Calculated properties

Compound, Symmetry, System, Functional, Remark, Result
gaseous IrCp(CO)(PH3), -, name: carbonyl(cyclopentadienyl)(phosphine)iridium, binary-encounter-Bethe (BEB) theory on Hartree-Fock orbitals with an ωB97M-V threshold, not checked against measurements; Hartree-Fock's electronic state may differ from DFT's, Maxwellian EII rate coefficient at kT_e = 2 eV 1.3e-15 m³/s; Maxwellian EII rate coefficient at kT_e = 3 eV 7.5e-15 m³/s; Maxwellian EII rate coefficient at kT_e = 5 eV 3.8e-14 m³/s; Maxwellian EII rate coefficient at kT_e = 10 eV 1.7e-13 m³/s
gas-phase reaction Bi(OMe)3 + NH3 → Bi(NH2)(OMe)2 + MeOH, -, -, PBE0-D3(BJ), not checked against measurements; the saddle lies below the separated products; the barrier from the reactants' complex may be much higher, "enthalpy of activation, ΔH‡, at T = 298 K for a single step, with separated reactants as the zero of enthalpy 24.0 kJ/mol; entropy of the transition state relative to the separated reactants at 298 K and 1 bar, single step -143 J/(mol K)"
cubic Laves phase Al2Sc, -, -, LAK, not checked against measurements, Sharvin conductance per unit area through the (001) plane 0.528 ×10¹⁵ S/m²; Sharvin conductance per unit area through the (110) plane 0.544 ×10¹⁵ S/m²; Sharvin conductance per unit area through the (111) plane 0.544 ×10¹⁵ S/m²; orientation-averaged ballistic conductance per unit area 0.543 ×10¹⁵ S/m²
Ni_3 cluster on low-cristobalite SiO2(101) with 4.9 single silanol groups per square nanometre, -, unreacted with the surface, rev-vdW-DF2, the same calculation in r2SCAN+rVV10 missed its lab check; rests on an intact structure that is metastable against reacting with the surface; the flat form isn't level, energy of the heaped or upright form less the flat-lying form 0.01 eV
amorphous Si3N4 with 4.3 NH2 and 4.3 NH per 100 Å² of surface, -, "(cyclopentadienyl)tris(dimethylamido)hafnium adsorbed on a full inhibitor layer of CF3COOH (bound by CF3COOH + NH2* → C2O2F3* + NH3; 3.4 per nm²), less one molecule per cell,, 1.16 nm² cell", optB88-vdW//r²SCAN+rVV10, not checked against measurements; one patch of a glass that a learned potential made; the slab has a lower form, "molecular adsorption energy, E(surface + molecule) − E(surface) − E(molecule) -1.31 eV"
"Ir(111)-(2×2)-O (θ = 1/4, fcc sites)", -, "C atom (bonded to H, 2 C and Mg; one of 5 alike) of intact adsorbed MgCp2, coverage 0.98 per nm²", r²SCAN+rVV10, "partly dissociated, with a bond stretched by over 18%", internuclear distance of the carbon-hydrogen bond 1.08 Å; smallest bond length d(C–C) 1.38 Å; maximum C–C bond length 1.46 Å; internuclear distance of the carbon-magnesium bond 2.48 Å; perpendicular height above the outermost heavy atom of the adsorbate-free substrate 1.9 Å
gaseous tetrakis(ethylmethylamido)tin (Sn(NEtMe)4), -, "C atom (bonded to 2 H, N and C; one of 4 alike), isolated molecule", HSE06 ΔSCF on r²SCAN+rVV10 geometries, -, C 1s photoelectron peak position on a vacuum-referenced binding-energy scale calibrated with one experimental line 290.83 eV; C 1s binding energy shift relative to C bonded to 4 H in gas-phase CH4 -0.01 eV
diamond cubic Si, -, "gold-fluorine pair (Au_Si–F_i), charge 0, spin 1, about Cs symmetry, nucleus: F with 1 Si at 1.62 Å, part of the defect, 3.01 Å from the atom with the most spin", r²SCAN on HSE06 geometries, the ground state is unsure; in a test radical the isotropic part was over 25% off the all-electron value, isotropic part of the fluorine-19 hyperfine coupling 0.75 MHz; anisotropic ¹⁹F hyperfine constant b (A∥ = a + 2b) -1.57 MHz
reaction cyclo[CCHCHCHCH]* → CHCHCHCHC* on Si-terminated TiSi(210) (axes b < c < a), -, -, optB88-vdW//rev-vdW-DF2, not checked against measurements, "surface reaction energy ΔE, each adsorbate in its own cell 0.35 eV"
zinc–iodine neutral-atom pair in isolation, -, "lowest electronic state found, classical scattering by the repulsive part of the potential, by centre-of-mass energy", scalar-relativistic ωB97M-V, not checked against measurements, momentum-transport cross section for collisions at 100 eV 4.52 Å²; momentum-transport cross section for collisions at 300 eV 2.89 Å²; momentum-transport cross section for collisions at 1000 eV 1.62 Å²; momentum-transport cross section for collisions at 3000 eV 0.849 Å²
adlayer of WCp on Si-terminated tetragonal WSi2(112), -, 1.66 nm² cell, rev-vdW-DF2, not checked against measurements, "E_form per adsorbate (mean, 4.2 nm⁻², reference states W(s), CH4(g), H2(g)) 4.76 eV"
"distorted, bare (100) slab of cubic TaN", -, "surface Ta atom (bonded to 5 N, and to P of the adsorbate; 0.6 Å below the adsorbate-free surface's top heavy atom) beside intact adsorbed PH3, coverage 0.65 per nm²", r²SCAN ΔSCF on r²SCAN+rVV10 geometries, "its lab check passed, but had no case like this; the thin slab distorts; the surface is metastable, as it has a lower form; the slab is probably too thin, so it may be 0.4 eV off", Ta 4f7/2 binding energy shift relative to the substrate peak -0.22 eV; initial-state component of the Ta 4f7/2 binding energy shift with respect to the substrate line -0.34 eV; Ta 4f7/2 final-state shift vs. the substrate line 0.12 eV
wurtzite ZnO, "P63mc, no. 186", "copper-vacancy pair (Cu_Zn–V_Zn), charge +1, spin 2, about C1 symmetry, nucleus: Cu with 4 O at 1.82 to 1.94 Å, part of the defect and with the most spin", PBEsol on HSE06 geometries, "not checked against measurements; the ground state is unsure; sensitive to the k-mesh; rough, as it's sensitive to the k-mesh", e²Qq/h for ⁶³Cu -27.6 MHz
RuCpEt(CO)2 adsorbed on amorphous Al2O3 with 7.2 OH per nm², -, "coverage 0.90 per nm², intact", r²SCAN+rVV10, "one small patch, and a learned potential made the glass; the surface is metastable, as it has a lower form", shortest bond from adsorbate O to surface Al 2.20 Å; largest change in Ru-C bond length on adsorption -0.021 Å; largest change in C-C bond length on adsorption 0.018 Å; largest change in C-O bond length on adsorption 0.016 Å
cyclo[C(CH3)CH2CH2CH2CH2] adsorbed on Rh(111), -, -, r²SCAN+rVV10//rev-vdW-DF2, "the same calculation in rev-vdW-DF2 missed its lab check; some starts fell apart, so it may be short-lived; the slab's lower magnetic state isn't used", formation energy relative to CH4(g) and H2(g) 4.14 eV
gaseous triethoxyphosphine (P(OEt)3), -, "P atom (bonded to 3 O), isolated molecule", r²SCAN on r²SCAN+rVV10 geometries, -, "ground-state q_Bader(P) 2.26 e; Bader charge on core-ionised P, counting the hole's positive charge 2.24 e"
H interstitial in amorphous In-Ga-Zn-O (In:Ga:Zn = 5:1:3), -, -, HSE06 (relaxed in HSE06), a learned potential made the glass; not checked against measurements, "standard deviation across sites of the minimum activation energy for a single proton jump to another O, in the +1 charge state 0.26 eV"
clean ruthenium (0001) surface, -, "reaction Ru(EtCp)2 → C14H17Ru* + H* (by C-H scission; Ru(EtCp)2 = bis(ethylcyclopentadienyl)ruthenium) at a full inhibitor layer of iodoethane (bound by EtI → C2H4* + I* + ½ H2; 2.5 per nm²), 1.57 nm² cell", r²SCAN+rVV10, "the inhibitors move aside, over an unknown barrier", atoms-in-molecules (AIM) charge of the reacting Ru atom at the transition state 0.12 e; atoms-in-molecules (AIM) charge of the reacting C atom at the transition state -0.25 e; atoms-in-molecules (AIM) charge of the reacting H atom at the transition state -0.03 e
m-HfO2, -, "substitutional rhenium impurity at the hafnium site, net spin 2 μB at charge -1 and 3 μB at charge -2", DFT-HSE06, "a lower electronic state was found; one charge is never the lowest (negative U); the spin is unsure; the carrier changes its orbital on the way; one vibration describes it poorly; the host also self-traps holes; from an extrapolated curve; such barriers missed their lab check, and real ones can be far lower", Marcus activation energy for hole capture by the defect in charge state -2 0.58 eV
wurtzite GaN, P63mc, "Si on N's site, charge -1, no free-carrier scattering, averaged over directions", r²SCAN + T-matrix and Boltzmann transport, this method missed its lab check on dopants that give free carriers; the defect's scattering is probably a little low; the change in the bonds probably reaches beyond the atoms calculated, defect concentration for a 10% reduction in lattice thermal conductivity at 300 K 8.5e+18 cm^-3; defect concentration for a 50% reduction in lattice thermal conductivity at 300 K 1.3e+20 cm^-3
polar dissociation of an isolated SbH2(SH) molecule to SbH(SH)⁺ and H⁻ by electron impact, -, -, ωB97M-V//ωB97X-D3(BJ), not checked against measurements, thermochemical onset at 0 K 9.68 eV
clean tungsten (110) surface, -, "triethylaluminium adsorbed on a full inhibitor layer of (dimethylamino)trimethylsilane (bound by SiMe3(NMe2) → SiC5H14N* + ½ H2; 2.0 per nm²), less one molecule per cell,, 1.48 nm² cell", rev-vdW-DF2//r²SCAN+rVV10, not checked against measurements, "molecular adsorption energy, E(surface + molecule) − E(surface) − E(molecule) -2.25 eV"
Al(C2H5)Br2_ad → Al(C2H5)Br_ad + Br_ad on Al-terminated γ-TiAl (110), -, -, optB88-vdW//rev-vdW-DF2, the same calculation in rev-vdW-DF2 missed its lab check; the top lies below the separated reactants or products, "E_a from the adsorbed reactant 0.09 eV; E_a,app (from the gas-phase reactant) -1.79 eV"
wet-chemical Si-Si bond oxidation by aqueous peracetic acid in a SiH2(OH)-SiH2OH cluster representing silicon, -, "3 further explicit waters, etchant at 1 mol/L, multistep oxidation", ωB97M-V/C-PCM//B3LYP-D4, this method missed its lab check, activation free energy at 25 °C (largest rise from the reactants or any earlier minimum) 78.7 kJ/mol; log10(k_Eyring/s⁻¹) per bond at 25 °C with 1 mol/L etchant -1.0
•Si≡SiO2 dangling-bond center close to the interface between SiO2 and (110)-oriented Si0.75Ge0.25 biaxially strained to Si, -, "1.4 Å into the amorphous SiO2 from interface 1, total charge 0, reaction: Si• + NH3 → Si-NH2 + H", RPBE, "one path at one site in one model; the released atom ends up bonded, not free; an end point may not be fully relaxed; more than one step, with one saddle converged; the path dips below its end; not checked against measurements", "back-reaction barrier, E_b,rev 0.60 eV"
"Pca2₁ Hf0.5Zr0.5O2 with 6.25% La on cation sites, compensated by vacancies on 1.56% of O sites", -, "(111) film at -3% biaxial strain, one quasi-random Hf15Zr15La2O63 cell, uniform polarization reversal with oxygen crossing the cation planes, through Pbcm", r²SCAN+rVV10, not checked against measurements, "ferroelectric switching barrier 110.1 meV per formula unit; relative energy of the reversed state (initial state = 0, dopants not redistributed) 13.5 meV per formula unit; c-axis spontaneous polarization, half the polarization change on switching 62.2 μC cm⁻²; out-of-plane P_s 37.6 μC cm⁻²"
Ba7Al13, "P-3m1, no. 164", r2SCAN structure, LAK + Boltzmann transport with a constant mean free path, the same calculation in r2SCAN missed its lab check; so anisotropic that a polycrystal's value can lie far from the mean, apparent charge-carrier density from the modulus of the mean Hall constant at 295 K 1.62 ×10²² cm⁻³; Hall-effect mobility at 295 K per nm of carrier mean free path 1.12 cm²/Vs
reaction Si2* → 2 Si* on Ni/Si-terminated NiSi(111), -, -, rev-vdW-DF2, "this method missed its lab check; an adsorbate's atoms are at most weakly bonded to each other; the barrier may be far too high, as the path may not begin at the reactant's lowest pose", E_a from the adsorbed reactant 0.68 eV
interstitial H near the interface of SiO2 on the polar faces of 4H-SiC, -, "2.4 Å into the 4H-SiC from interface 2, the C face, (000-1), of 4H-SiC against SiO2, bonded to 1 C + 1 Si at charge +1, bonded to 1 C at charge -1", DFT-HSE06, one site in one model; this method missed its lab check, effective correlation energy U_eff at charge state 0 1.71 eV
"initially bare Cu(110), after adsorbing 11.2 F per nm²", -, "removal of one surface atom as Cu(g), 0.72 nm² cell", RPBE//r²SCAN+rVV10, "not checked against measurements; a rebuilt layer, which a real surface needn't reach; an upper bound", "energy required for removal at the least strongly held site found, any ligands being taken from the surface 3.09 eV"
"(Mg, Ta) co-doped layered hexagonal AlN with 4.17% Mg and 2.08% Ta on the cation sites, layers held flat", -, "stress-free, one quasi-random Al45Mg2TaN48 cell", HSE06 on r²SCAN+rVV10 geometries, not checked against measurements, "VBM relative to wurtzite, aligned at the anions 1.01 eV; ΔE_c relative to wurtzite (anion-aligned) -0.01 eV"
aqueous [CoCl2(H2O)4]⁺ ion, -, "octahedral, singlet", B3LYP-D4/C-PCM with no outer waters, "a closed shell was kept, though an open one is lower", O–H bond length for the most positively charged H 0.975 Å; ZPE 280.5 kJ/mol; number of atoms coordinated to Co 6